Computed values

PtNi3Si4 [Pm] (at 5 GPa) was studied in DFT (PBE), where its unit-cell edge length a equals 5.231 Å, its unit-cell parameter b equals 3.408 Å, its unit-cell parameter c equals 5.687 Å, its theoretical density equals 7.919 g cm⁻³, its avg. NN distance rNN equals 2.305 Å and its minimum first-shell coordination distance d_min of Pt equals 2.374 Å.
Within DFT (PBEsol), trigonal Al3NPAs [#156] (uniaxial [0001] strain of +2.4%) is found to have a unit-cell edge length a of 3.630 Å, a unit-cell parameter c of 9.311 Å, a theoretical density of 3.140 g cm⁻³ and a mean transverse normal strain of -0.667 %.
monoclinic ordered TiGe0.25Si1.75 [#5] (uniaxial [010] strain of -1.2%) was studied in DFT (PBEsol), where its unit-cell edge length a equals 4.794 Å, its unit-cell parameter b equals 8.128 Å, its unit-cell parameter c equals 8.539 Å, its theoretical density equals 4.598 g cm⁻³, its avg. NN distance rNN equals 2.524 Å and its minimum first-shell coordination distance d_min of Si equals 2.495 Å.
Within PBE+U, MgCdV2O7 [Ima2] is found to have a unit-cell edge length a of 6.943 Å, a unit-cell parameter b of 10.08 Å and a unit-cell parameter c of 7.214 Å.
rhombohedral GeSb2S2Te2 [#160] (under 4 GPa pressure) was studied in rev-vdW-DF2, where its unit-cell edge length a equals 3.986 Å, its unit-cell parameter c equals 37.05 Å, its theoretical density equals 6.209 g cm⁻³, its avg. NN distance rNN equals 2.773 Å, its minimum first-shell coordination distance d_min of S equals 2.560 Å and its maximum distance from S to its first-shell neighbors equals 2.671 Å.
tetragonal Pb2Ni4Gd [#140] was studied in PBE+U, where its unit-cell edge length a equals 7.677 Å and its unit-cell parameter c equals 8.305 Å.
Within PBE+U, orthorhombic Cr2PrCaO6 [#31] is found to have a unit-cell edge length a of 7.703 Å, a unit-cell parameter b of 5.528 Å and a unit-cell parameter c of 5.423 Å.
HfNiAs [Pnma] was studied in DFT (PBE), where its unit-cell edge length a equals 6.441 Å, its unit-cell parameter b equals 3.863 Å and its unit-cell parameter c equals 7.329 Å.